Computed values

Task: estimate the PBE0-D3(BJ)//ωB97X-D3(BJ) result for dissociative electron attachment to gas-phase GeH$_3$(SiH$_3$) producing GeH$_3$⁻ and SiH$_3$ (remark: not checked against measurements).
Answer: 0 K thermochemical limit for the reaction 1.47 eV

Q: What does ωB97M-V/SMD//B3LYP-D4 give for the aqueous cleavage of the Si-N bond of Si(NH2)3-NH2 (a cluster model of silicon nitride) by F⁻ (3 further explicit waters, etchant at 1 mol/L, associative path) (remark: this method missed its lab check)?
A: The electronic energy change from the isolated reactants to the product complex is -74.1 kJ/mol.